Calculated properties

## monoclinic CoNi (space group Cm)
DFT (r2SCAN) results
net moment: 1.29 μB/atom
experimental value: Co0.5Ni0.5 (alloy, Fm-3m): saturation moment per atom 1.14 μB

## hexagonal Nb3C2S (space group P6_3/mmc)
DFT (r2SCAN) results
energy of formation: -0.80 eV/atom

## trigonal RbSrAcCl6 (space group P-31c)
r²SCAN+rVV10 results
electrons per atom (filled shells, Rb 4p): 6.0
band centre from the valence band top (filled shells, Rb 4p): -7.97 eV
electrons per atom (filled shells, Ac 6d): 1.5
electrons per atom (filled shells, Ac 5f): 0.5
band centre from the valence band top (filled shells, Ac 5f): -0.65 eV
electrons per atom (filled shells, Cl 3p): 5.6

## BaMnNpO5 (space group C2/c)
r²SCAN+U shifted to the HSE06 gap results
refractive index at 589 nm (at 14° from c): 2.15
refractive index at 589 nm (along b): 2.31
refractive index at 589 nm (at 38° from a): 2.34

## orthorhombic VMnRuPt (space group Pmmm)
DFT (r2SCAN) results
permittivity at 633 nm (ε1): 8.8
permittivity at 633 nm (ε2): 35

## Au6GaBi (space group P4/mmm)
DFT (r2SCAN) results
colour CIELAB (L*): 87
colour CIELAB (a*): 0.00
colour CIELAB (b*): 8
colour CIELAB (C*): 8

## monoclinic K3PdSc2O6 (space group C2/m)
DFT (r2SCAN) results
energy of formation: -2.31 eV/atom

## K2MnCl2F2 (space group I4/mmm)
hybrid DFT (HSE06) results
calculated band gap: 5.58 eV

## monoclinic CsPO3 (space group P2_1/c)
DFT (r2SCAN) results
electron density of states mass: 0.45 m_e
effective density of conduction states at 300 K: 7.7e+18 per cm³
distance to the next conduction band: 0.92 eV
hole mass: 21 m_e
hole density of states mass: 14 m_e
effective density of valence states at 300 K: 1.3e+21 per cm³

## FeCo3Pt (space group P21/m)
DFT (r2SCAN) results
states at Fermi level with spin-orbit coupling: 0.69 per eV per atom
cohesive energy with spin-orbit coupling: 4.80 eV/atom

## Na4TcN3 (space group Cc)
hybrid DFT (HSE06) results
calculated band gap: 2.91 eV

## rhombohedral PdPtTe3 (space group R-3m)
r²SCAN+rVV10 results
energy of formation: -0.39 eV/atom

## Fr2GaAlSe4 (space group C2)
r²SCAN+rVV10 results
field gradient Vzz (Ga): -1.08 ×10²¹ V/m²
field gradient's asymmetry (Ga): 0.12
quadrupole coupling size (Ga): 4.49 MHz
highest NQR line (Ga): 2.25 MHz
field gradient Vzz (Al): -0.26 ×10²¹ V/m²
field gradient's asymmetry (Al): 0.21

## tetragonal NiRh2Ir9 (space group P4/mmm)
DFT (r2SCAN) results
sizes of spin moments (with spin-orbit coupling, Ni): 0.77 μB
net spin moment (with spin-orbit coupling): 1.91 μB per formula unit

## monoclinic RaCmCl5 (space group C2/c)
r²SCAN+rVV10 shifted to the HSE06 gap results
refractive index at long wavelengths: 1.85
electronic permittivity: 3.41
refractive index at 589 nm: 1.87
birefringence at long wavelengths: 0.032
birefringence at 589 nm: 0.034
Abbe number: 47

## monoclinic Na5HfAs3 (space group P2_1/c)
r²SCAN shifted to the HSE06 gap results
refractive index at long wavelengths: 2.60
electronic permittivity: 6.75
refractive index at 589 nm: 3.26
birefringence at long wavelengths: 0.039
birefringence at 589 nm: 0.668
onset of direct absorption at 1 per μm: 1.77 eV

## hexagonal YPdPtIn (space group P-6m2)
DFT (r2SCAN) results
mean Bader basin volume (Y): 15.0 Å³
mean Bader basin volume (Pd): 21.7 Å³
mean Bader basin volume (Pt): 24.7 Å³
mean Bader basin volume (In): 19.3 Å³

## monoclinic Ca3Al2As4 (space group C2/c)
DFT (r2SCAN) results
electrons per atom (filled shells, Al 3p): 1.9
electrons per atom (filled shells, As 4s): 1.6
band centre from the valence band top (filled shells, As 4s): -10.55 eV
electrons per atom (filled shells, As 4p): 4.5
band centre from the valence band top (filled shells, As 4p): -2.28 eV

## ZrGe (space group Fm-3m)
DFT (r2SCAN) results
mean Bader basin volume (Zr): 15.0 Å³
mean Bader basin volume (Ge): 25.9 Å³

## orthorhombic TaNb6Ir (space group Cmmm)
DFT (r2SCAN) results
mean Bader basin volume (Ta): 18.1 Å³
mean Bader basin volume (Nb): 16.2 Å³
mean Bader basin volume (Ir): 23.3 Å³

## Li2ScTiO4 (space group Imm2)
r²SCAN+U results
mean electron mass: 0.91 m_e

## NaLi2CuBr4 (space group I-42m)
r²SCAN+rVV10 results
energy above hull: 66 meV/atom
cohesive energy: 3.14 eV/atom
density: 3.37 g/cm³

## orthorhombic K2CuNbSe4 (space group Fddd)
r²SCAN+rVV10 shifted to the HSE06 gap results
refractive index at 589 nm (along a): 2.79
refractive index at 589 nm (along b): 2.58
refractive index at 589 nm (along c): 2.46

## monoclinic RhCu5 (space group C2/m)
DFT (r2SCAN) results
shear modulus: 55.9 GPa
Young's modulus: 152 GPa
Poisson ratio: 0.36
density: 9.77 g/cm³
hydrostatic bulk modulus: 179 GPa
universal anisotropy index: 2.1

## tetragonal CrZrF6 (space group I4/mmm)
hybrid DFT (HSE06) results
calculated band gap: 3.74 eV

## tetragonal K6PbO5 (space group I4mm)
hybrid DFT (HSE06) results
calculated least direct gap: 2.78 eV
calculated band gap with spin-orbit coupling: 2.78 eV
calculated least direct gap with spin-orbit coupling: 2.78 eV

## rhombohedral Ag3BiSe3 (space group R-3)
r²SCAN+rVV10 shifted to the HSE06 gap results
refractive index at 589 nm (across c): 5.55
refractive index at 589 nm (along c): 4.71

## hexagonal Sr2La3Si7 (space group P-62m)
DFT (r2SCAN) results
elastic constant (C11): 119 GPa
elastic constant (C12): 37.7 GPa
elastic constant (C13): 46.3 GPa
elastic constant (C33): 83.4 GPa
elastic constant (C44): 28.2 GPa

## monoclinic C13H9BF2N2O (space group Cc)
r²SCAN+rVV10 results
bulk modulus: 10 GPa

## monoclinic GdI4 (space group C2/m), 155Gd Mössbauer spectrum
r²SCAN+rVV10 results
isomer shift against a source in SmPd3 (Gd): 0.53 mm/s
quadrupole coupling (Gd): 0.33 mm/s
field gradient Vzz (Gd): 0.74 ×10²¹ V/m²
field gradient's asymmetry (Gd): 0.74

## hexagonal CaAl2P2 (space group P6_3/mmc)
DFT (r2SCAN) results
mean electron mass: 0.37 m_e

## orthorhombic Li4Fe2O5 (space group Cmmm)
r²SCAN+U results
distance to the next valence band of its spin: 0.18 eV